Computed values

Within GGA-PBEsol, the band of the Ge-H stretch of GeH3 bonded to Si (the higher in wavenumber of 2 such; one mode per cell) at the reacting site after the step GeH4(g) → GeH3* + H* (at the two atoms of one dimer (bare Si and bare Sn)) on bare silicon (001) surface with a 2×1 reconstruction (slab model with a cell area of 2.4 nm²) (remark: not checked against measurements; the product may have lower forms) is found to have an infrared intensity (per cell, field normal to the surface) of 31 km/mol.

Within r2SCAN+rVV10, the band of the O-H stretch of OH bonded to Hf and Zr (one mode per cell) at the reacting site after the step Zr-O-H* + HfCl4 → Zr-O-HfCl3* + HCl (earlier: ZrCl4 binds at O-H and loses Cl as HCl, then H2O replaces the grafted group's Cl with OH, releasing HCl (three times)) on α-cristobalite SiO₂(101) with a single-silanol density of 4.9 nm⁻² (slab model with a cell area of 1.6 nm²) (remark: not checked against measurements; the product may have lower forms) is found to have an infrared intensity (per cell, field normal to the surface) of 1.9 km/mol.

The band of the bend of GeH bonded to three Ge (4 modes per cell) at the reacting site after the step B2H6(g) → BH3* + BH3(g) (at two bonded surface atoms (bare Ge and bare Ge)) on otherwise hydrogen-terminated Ge(110) surface (slab model with a cell area of 1.4 nm²) was studied in r2SCAN+rVV10 (remark: not checked against measurements; the product may have lower forms), where its infrared intensity (per cell, field normal to the surface) equals 1.7 km/mol.

The band of the skeletal bend at Ru bonded to six C and N (mixed with the skeletal bend at C bonded to O and Ru; skeletal bend at CH bonded to two C and Ru; one mode per cell) at the reacting site after the step Ru(chd)(CO)3 → Ru(chd)(CO)2* + CO (chd = 1,3-cyclohexadiene) on β-Si₃N₄(0001) surface terminated with 6.0 NH₂ and 6.0 NH per nm² (slab model with a cell area of 1.5 nm²) was studied in GGA-PBEsol (remark: not checked against measurements; the product may have lower forms; less sure, as it couples to atoms that were held), where its infrared intensity (per cell, field normal to the surface) equals 17 km/mol.